DFT results

DFT-r2SCAN gives Mg4GaSn5 (space group P4/mmm) (remark: metallic, and in good metals electrons carry most of the heat) a bulk over shear modulus of 4.36, a longitudinal sound speed of 3.49 km/s, a transverse sound speed of 1.46 km/s, a mean sound speed of 1.66 km/s, a Debye temperature of 172 K and a minimum lattice thermal conductivity of 0.44 W/(m K). r2SCAN+rVV10 gives monoclinic BaGeTe₂ (space group C2/c) a bulk over shear modulus of 2.49, a longitudinal sound speed of 2.78 km/s, a transverse sound speed of 1.42 km/s, a mean sound speed of 1.59 km/s, a Debye temperature of 141 K and a minimum lattice thermal conductivity of 0.28 W/(m K).